DFT results

Ba2SeBr2 (R-3m, No. 166) / r2SCAN+rVV10 / electron mass (in the ab plane): 0.58 m_e / electron mass (along c): 1.4 m_e
C20H12B2Br2 (P21/c, No. 14) / r2SCAN+rVV10 / electron mass (at 2° from the normal to the bc plane): 4.5 m_e / electron mass (at 2° from c): 31 m_e
CsNdMgTe3 (Cmcm) / r2SCAN+rVV10 / electron mass (along a): 0.27 m_e / electron mass (along c): 0.93 m_e / electron mass (along b): 1.5 m_e
Ho2Si4CN6 (P21/c, No. 14) / DFT-r2SCAN / electron mass (at 13° from a): 1.0 m_e / electron mass (along b): 2.0 m_e / electron mass (at 13° from the normal to the ab plane): 3.2 m_e